Within DFT-PBE, Ta₂CN in P6̄m2, No. 187 (uniaxial strain ε = +1.2% along [0001]) is found to have a lowest zone-centre optic mode frequency (negative when imaginary) of 123.9 cm⁻¹.
W2MoS6 in P3m1 (+3% biaxial strain in the (0001) plane, other dimensions held) was studied in rVV10, where its lowest zone-centre optic mode frequency (negative when imaginary) equals 18.56 cm⁻¹.
SiC (silicon carbide) in P6₃/mmc, No. 194 (uniaxial strain ε = +2% along [112̄0]) was studied in CHGNet 0.3.0 (machine-learned potential), where its lowest zone-centre optic mode frequency (negative when imaginary) equals 211.5 cm⁻¹.
Within WC, Ni₂PdSn in F4̄3m, No. 216 is found to have a lowest zone-centre optic mode frequency (negative when imaginary) of 147.5 cm⁻¹.
Within SevenNet-l3i5 (machine-learned potential), AuReO₄ in I4₁/a, No. 88 is found to have a lowest zone-centre optic mode frequency (negative when imaginary) of -32.73 cm⁻¹.
nantokite (copper(I) chloride) (uniaxially strained by +2% along [001], zero transverse strain) was studied in RPBE, where its lowest zone-centre optic mode frequency (negative when imaginary) equals 87.54 cm⁻¹.
Within PET-OMat-S (machine-learned potential), RbPbCl₃ (rubidium lead trichloride) in Pm3̄m, No. 221 (at 2 GPa) is found to have a lowest zone-centre optic mode frequency (negative when imaginary) of -38.64 cm⁻¹.
Al₄As₃Sb in Pmm2, No. 25 (-2.4% (100) biaxial strain) was studied in DFT (LDA), where its lowest zone-centre optic mode frequency (negative when imaginary) equals 65.76 cm⁻¹.
Li₄NCl in R3̄m, No. 166 was studied in DFT-PBEsol, where its lowest zone-centre optic mode frequency (negative when imaginary) equals 138.2 cm⁻¹ and its average electronic part of the relative permittivity equals 4.109.
Within MACE-MPA-0+D3(BJ) (machine-learned potential), CuScBr₄ in C2/m, No. 12 is found to have a lowest zone-centre optic mode frequency (negative when imaginary) of -32.90 cm⁻¹.
Within DFT-PBEsol, TaTe₄ (tantalum tetratelluride) in P4/mcc, No. 124 is found to have a lowest zone-centre optic mode frequency (negative when imaginary) of 53.35 cm⁻¹.
Within DFT-PBE, L10 PtZn in P4/mmm, No. 123 ((001) in-plane biaxial strain of +1%, no out-of-plane cell relaxation) is found to have a lowest zone-centre optic mode frequency (negative when imaginary) of 142.9 cm⁻¹.
rutile SnO2 in P42/mnm was studied in DFT-PBE, where its lowest zone-centre optic mode frequency (negative when imaginary) equals 110.2 cm⁻¹.
GaAlAsSb in R3m, No. 160 ([11̄00]–[112̄0] shear strain: +3%) was studied in SevenNet-l3i5+D3(BJ) (machine-learned potential), where its lowest zone-centre optic mode frequency (negative when imaginary) equals 58.30 cm⁻¹.
B20 cobalt monosilicide (-3% (001) biaxial strain) was studied in GFN1-xTB (tight binding), where its lowest zone-centre optic mode frequency (negative when imaginary) equals 161.9 cm⁻¹.
Within DFT-PBE, w-BN in P63mc is found to have a lowest zone-centre optic mode frequency (negative when imaginary) of 474.3 cm⁻¹.
Al₃P₂As in Imm2, No. 44 (+1.6% (001) biaxial strain) was studied in DFT (LDA), where its lowest zone-centre optic mode frequency (negative when imaginary) equals 110.5 cm⁻¹ and its average electronic part of the relative permittivity equals 8.761.
Within DFT-PBEsol, MgHgO₂ in P3m1, No. 156 (remark: doubtful) is found to have a lowest zone-centre optic mode frequency (negative when imaginary) of 39.18 cm⁻¹.
BaSnTi2O6 in Amm2 was studied in SevenNet-l3i5+D3(BJ) (machine-learned potential), where its lowest zone-centre optic mode frequency (negative when imaginary) equals 24.40 cm⁻¹.
MoCrS₄ in P6̄m2, No. 187 was studied in PBE+D3(BJ), where its lowest zone-centre optic mode frequency (negative when imaginary) equals 37.89 cm⁻¹.
Ge₅Si in Imm2, No. 44 (uniaxial strain ε = -2% along [100]) was studied in GFN1-xTB (tight binding), where its lowest zone-centre optic mode frequency (negative when imaginary) equals 64.36 cm⁻¹.
Within MEAM (force field), AlN (aluminum nitride) in Fm3̄m, No. 225 (-1.5% (110) biaxial strain) is found to have a lowest zone-centre optic mode frequency (negative when imaginary) of 453.0 cm⁻¹.
CdSnF₆ in R3̄, No. 148 ((0001) in-plane biaxial strain of +4.5%, no out-of-plane cell relaxation) was studied in DFT-PBE, where its lowest zone-centre optic mode frequency (negative when imaginary) equals 43.35 cm⁻¹, its average electronic part of the relative permittivity equals 2.160, its long-wavelength index of refraction (isotropic average) equals 1.470 and its extraordinary minus ordinary refractive index equals 0.003.
Al2PSb in R3m (+1.6% biaxial strain in the (0001) plane, other dimensions held) was studied in DFT-PBEsol, where its lowest zone-centre optic mode frequency (negative when imaginary) equals 72.39 cm⁻¹.